Simulation summary

DD-PBE0 on HSE06 geometries predicts that a W interstitial (W_i) in wurtzite gallium nitride in P63mc (charge +2, spin 1, about Cs symmetry, nucleus: Ga with 4 N at 1.93 to 2.00 Å, 4.54 Å from the atom with the most spin) has a ⁶⁹Ga quadrupolar coupling constant CQ of 17.5 MHz and a N↑ − N↓ in the atom's Voronoi cell of 0.013 electrons.